Calculated properties

- AgAsCu2Te4 (Pmn2_1): DFT-PBEsol (remark: without LO-TO splitting) highest-frequency Γ mode without LO–TO splitting 200 cm-1
- AsBa4BiO8 (Cmmm): DFT-PBEsol (remark: without LO-TO splitting) highest-frequency Γ mode without LO–TO splitting 651 cm-1
- ordered NbGa0.5Al1.5 (R-3m): DFT-r2SCAN (remark: without LO-TO splitting) highest-frequency Γ mode without LO–TO splitting 542 cm-1
- diplatinum silicide (I4/mmm), -2% uniaxial deformation along [001]: DFT-r2SCAN (remark: without LO-TO splitting) highest-frequency Γ mode without LO–TO splitting 337 cm-1
- ordered GaAs0.8Sb0.2 (R3m): GFN1-xTB (tight binding) (remark: without LO-TO splitting) highest-frequency Γ mode without LO–TO splitting 244 cm-1
- L10 IrV (P4/mmm), (100) biaxial strain, ε = -0.5%: DFT-HSE06 (remark: without LO-TO splitting) highest-frequency Γ mode without LO–TO splitting 263 cm-1
- CoLaY (Immm), P = 2 GPa: DFT-r2SCAN (remark: without LO-TO splitting) highest-frequency Γ mode without LO–TO splitting 187 cm-1
- AgBi2RbS4 (C2): PET-OMAD-S (machine-learned potential) (remark: without LO-TO splitting) highest-frequency Γ mode without LO–TO splitting 299 cm-1
- A15 IrMo3, -2% uniaxial deformation along [111]: DFT-PBEsol (remark: without LO-TO splitting) highest-frequency Γ mode without LO–TO splitting 289 cm-1
- sodium tetraselenophosphate (Pmn2_1), keeping the Ag3PSe4 lattice: PET-MAD-S 1.6 (machine-learned potential) (remark: without LO-TO splitting) highest-frequency Γ mode without LO–TO splitting 464 cm-1
- Ag2GeHgS2Te2 (Fmm2), keeping the Ag2HgSnS2Te2 lattice: DFT-PBEsol (remark: without LO-TO splitting) highest-frequency Γ mode without LO–TO splitting 303 cm-1
- RbMgSb (P4/nmm), at 1 GPa: DFT-PBEsol (remark: without LO-TO splitting) highest-frequency Γ mode without LO–TO splitting 265 cm-1